DFT results

α-cristobalite SiO2 cut along the (101) plane and hydroxylated to 4.9 Q³ Si–OH groups per nm², etch step (*O)3GeF + HF(g) + H2O(g) → (*O)2GeF2 + *OH + H2O(g) (HF breaking the Ge-O back bond, with H2O as the proton's relay; Ge in place of the reacting Si atom), 1.63 nm² slab model
functional: HSE06-D3(BJ)//r2SCAN+rVV10
calculated E_gap (thin slab, incl. surface states, before reaction): 7.52 eV
slab HOMO energy vs. vacuum before the reaction step: -9.23 eV
energy of the lowest unoccupied state of the initial slab, referenced to vacuum: -1.71 eV

Si(100)(2×1) with two Cl atoms per dimer (one on each Si), etch step (*Si)2(*SiCl)Si• + CH3F(g) → (*Si)2(*SiCl)SiF + CH3(g) (the dangling bond taking F from CH3F), 1.18 nm² slab model
functional: HSE06-D3(BJ)//r2SCAN+rVV10
remark: its electronic state is in doubt; its k-points omit Γ, so the gap may be too wide
calculated thin-slab energy gap at the reaction saddle point, taking surface states into account: 0.22 eV

β-Si3N4(0001) with 6.0 NH2 and 6.0 NH per nm², etch step (*N)2(*NH)SiH + HCl(g) → (*N)2(*NH)SiCl + H2(g) (HCl replacing H), 1.50 nm² cell
functional: HSE06-D3(BJ)//r2SCAN+rVV10
calculated E_gap (thin slab, incl. surface states, before reaction): 4.23 eV
slab HOMO energy vs. vacuum before the reaction step: -4.96 eV
energy of the lowest unoccupied state of the initial slab, referenced to vacuum: -0.73 eV
calculated thin-slab energy gap at the reaction saddle point, taking surface states into account: 4.64 eV
calculated band gap Eg of the thin slab after reaction (surface states included, any gas-phase product removed): 4.36 eV
E_HOMO − E_vac of the slab (after the step, any gaseous product desorbed): -5.13 eV